Calculated properties

vdW-DF-cx run on Cu2Sb (P4/nmm) finished: density of states within about 0.2 eV of the Fermi level = 0.286 states/eV per atom
rSCAN run on SnPbSi2Ge4 (Fmm2), -1.5% biaxial strain in the (001) plane finished: density of states within about 0.2 eV of the Fermi level = 0.022 states/eV per atom
GGA-PBEsol run on CdCu2 (I4/mmm) finished: density of states within about 0.2 eV of the Fermi level = 0.304 states/eV per atom, mean Fermi velocity = 10.98 10⁵ m/s
GGA-PBEsol run on PtPdSi2 (Pmc21), +1.2% biaxial strain in the (010) plane finished: density of states within about 0.2 eV of the Fermi level = 0.240 states/eV per atom, energy relative to the unstrained cell = 3.091 meV/atom, mean in-plane stress, positive in tension = 2.888 GPa
GGA-PBE run on Ba2CuTeO6 (I4/mmm) finished: density of states within about 0.2 eV of the Fermi level = 0.029 states/eV per atom, spin polarisation near the Fermi level = -50.35 %, largest spin moment on one atom = 0.706 μB
GGA-PBEsol run on BaFe2PAs (I4mm) finished: density of states within about 0.2 eV of the Fermi level = 0.573 states/eV per atom
SCAN run on PbGe2C (P3m1), at 4 GPa finished: density of states within about 0.2 eV of the Fermi level = 0.426 states/eV per atom, mean Fermi velocity = 7.807 10⁵ m/s
GGA-PBEsol run on ScVMo2 (P2/m), -1.5% biaxial strain in the (010) plane finished: density of states within about 0.2 eV of the Fermi level = 1.037 states/eV per atom, mean Fermi velocity = 3.771 10⁵ m/s, energy relative to the unstrained cell = 4.692 meV/atom, mean in-plane stress, positive in tension = -2.929 GPa